First-principles data

When RbTlIn2I4 (P2/m) is calculated with HSE06 hybrid DFT, the theoretical largest energy gap near the Fermi level is 2.642 eV and the theoretical energy gap between occupied and unoccupied states is 2.642 eV.
We ran GW (G₀W₀@PBEsol) on La2TaNbO8 (C2) and found that its theoretical largest energy gap near the Fermi level is 5.537 eV and its theoretical energy gap between occupied and unoccupied states is 5.537 eV.
When CdHg4As2I4 (P2_1) is calculated with DD-RSH-CAM, the theoretical largest energy gap near the Fermi level is 1.897 eV and the theoretical energy gap between occupied and unoccupied states is 1.897 eV.
When the point defect Si_i (q = 0) in Ge5Si (P2/m) (72-atom cell) is calculated with HSE06 hybrid DFT, the theoretical largest energy gap near the Fermi level is 0.693 eV.
We ran DD-RSH-CAM on Cs2KRhF6 (Fm-3m) and found that its theoretical largest energy gap near the Fermi level is 9.252 eV and its theoretical energy gap between occupied and unoccupied states is 9.252 eV.
We ran HSE06+D3(BJ) on GaSH (P1) and found that its theoretical largest energy gap near the Fermi level is 3.125 eV and its theoretical energy gap between occupied and unoccupied states is 3.125 eV.
When RbZnP (P-6m2) is calculated with HSE06 hybrid DFT, the theoretical largest energy gap near the Fermi level is 1.383 eV and the theoretical energy gap between occupied and unoccupied states is 1.383 eV.
When beta-iron disilicide is calculated with AK13, the theoretical largest energy gap near the Fermi level is 0.845 eV and the theoretical energy gap between occupied and unoccupied states is 0.845 eV. Experimentally, FeSi2 (Cmce) has a band gap of 0.89 eV (β, direct, optical absorption).
We ran r2SCAN+D3(BJ) on Mg7ReC12 (C2/m) (close pair) and found that its theoretical largest energy gap near the Fermi level is 0.312 eV and its theoretical energy gap between occupied and unoccupied states is 0.000 eV.
When a neutral As-on-Sb antisite in Ga6AlAs5Sb2 (I-4m2) (28-atom cell) is calculated with HSE06 hybrid DFT, the theoretical largest energy gap near the Fermi level is 1.046 eV and the theoretical energy gap between occupied and unoccupied states is 1.046 eV.
We ran HSE06 hybrid DFT on the point defect V_S (q = 0) (next to 2 Pb, 3 Rb and 1 Th) in Rb2ThPbS4 (P2/m) (32-atom cell) and found that its theoretical largest energy gap near the Fermi level is 1.542 eV and its theoretical energy gap between occupied and unoccupied states is 1.069 eV.
We ran HSE06 hybrid DFT on the point defect Ge_Al (site 3 of 3) in In4GaAl3Sb8 (Cm) (11.1% Ge) and found that its theoretical largest energy gap near the Fermi level is 0.625 eV and its theoretical energy gap between occupied and unoccupied states is 0.000 eV.